Calculated properties

cleavage of CH3CH2I* into CH3CHI* and H* on the (111) face of iridium predosed with 2.5 Me-amd per square nanometre, 1.61 nm² cell, Me-amd: N,N'-dimethylacetamidinate / harmonic transition-state theory on r²SCAN+rVV10//rev-vdW-DF2 (remark: the same calculation in rev-vdW-DF2 missed its lab check on clean surfaces' barriers; any barrier to entering the layer is left out) / log10 of the unblocked reaction probability per gas-surface encounter at 300 °C (no blocking by the layer): -4.0
reaction Ti(N(CH3)2)2Cl2* → Ti(N(CH3)2)Cl2* + N(CH3)2* on Si-terminated C54-TiSi2(111) precovered with 5.1 I per nm², slab cell with a surface area of 1.36 nm² / harmonic transition-state theory on RPBE//rev-vdW-DF2 (remark: the surface itself rearranges; only an estimate, as no saddle converged; may be too fast, as any rise to the separated fragments isn't counted; the reactant is unbound in this method, so this means little) / lg(k_fwd/s⁻¹) at 200 °C: -6.1 / lg(k_fwd/s⁻¹) at 300 °C: -3.1 / lg(k_fwd/s⁻¹) at 400 °C: -1.0
diamond cubic Si (No. 227), Te_{Si}-Te_{Si}, charge +1, spin 1/2, about C3v symmetry, nucleus: Si with 4 Si at 2.34 to 2.36 Å, 5.75 Å from the atom with the most spin, mean of 3 alike / r²SCAN on HSE06 geometries (remark: probably depends on the cell's size) / N↑ − N↓ in the atom's Voronoi cell: 0.005 electrons
Co substituted on the Al sublattice at the Al-terminated θ-CuAl2(001) ‖ O-terminated α-quartz SiO2(0001) coincidence interface, solute coverage 1 atom per 1.08 nm², 3:5 coincidence cell, 15° rotation, SiO2 strained 3.5% and -0.4% / r²SCAN (remark: this method missed its lab check; an idealized interface, with no sites tried inside the SiO2; the partner has distorted; the fracture surfaces are metastable; may depend strongly on the coverage; the conductor would break within itself first; the bare oxygen-rich face may have a lower form) / effect of solute on work of separation, per solute atom, Rice-Wang (positive = cohesion-enhancing, negative = embrittling), CuAl2-side fracture surface carrying the solute: 0.69 eV / change in work of separation per unit area, solute on the CuAl2 fracture surface: 0.10 J m-2
rutile O2Ti (No. 136), H_{i}-Al_{Ti}, charge +1, spin 1/2, about C1 symmetry, nucleus: Al with 6 O at 1.87 to 1.96 Å, part of the defect, 1.94 Å from the atom with the most spin / r²SCAN on HSE06 geometries (remark: the isotropic part lacks core polarization) / isotropic hyperfine parameter a for ²⁷Al: -19.4 MHz / ²⁷Al dipolar hyperfine coupling b (A_∥ = a_iso + 2b): 0.86 MHz
non-crystalline Ga-Zn oxide of metal composition Ga:Zn = 1:5, O atom (neighbours Ga at 1.88 Å (which has 4 O), Zn at 1.95 Å (4 O), Zn at 1.99 Å (4 O), Zn at 2.24 Å (5 O); 2.49 Å from the defect) at an O vacancy with one H 2.4 Å away (charge -1; as H on metal; the missing O was bonded to 4 Zn; the metals nearest to the vacant site are Zn at 1.6 Å, Zn at 1.6 Å, Zn at 1.8 Å, Zn at 2.3 Å and Zn at 3.2 Å) / r²SCAN (remark: not checked against measurements; a learned potential made the glass; the structure isn't a minimum in HSE06; it may ionize in a larger cell; metals trap two of the electrons, and in HSE06 such forms are almost never as stable as charge +1; without the cell's charged background, about 0.2 eV higher per unit of positive charge; with the core hole its sign may differ) / O 1s BE shift (initial state only) vs. mean O BE of the defect-free film: 0.27 eV / O 1s binding energy shift in the initial-state approximation, relative to the same atom without the defect: -0.38 eV
wurtzite AlN (No. 186), V_{N}-Mg_{Al}, charge +1, spin 1/2, about Cs symmetry, nucleus: Al with 4 N at 1.84 to 1.90 Å, 3.16 Å from the atom with the most spin / HSE / quadrupole coupling constant C_Q(²⁷Al): -4.39 MHz / electric field gradient asymmetry parameter: 0.53 / N↑ − N↓ in the atom's Voronoi cell: 0.004 electrons / net s-electron spin within the atom's projector augmented-wave sphere: 0.001 electrons / PAW-sphere p spin population of the atom: -0.001 electrons
β-Si3N4(0001) with NH2 and NH coverages of 6.0 and 6.0 nm⁻², etch step (*N)2TiF2 + HCl(g) → (*N)TiClF2 + *NH (HCl breaking the Ti-N back bond; once the site has reacted with 1 HF; Ti in place of the reacting Si atom; the site also has a dative bond to *NH2), A_cell = 1.50 nm² / r²SCAN+rVV10 / ΔZPE_rxn (separated reactants → product): 0.15 eV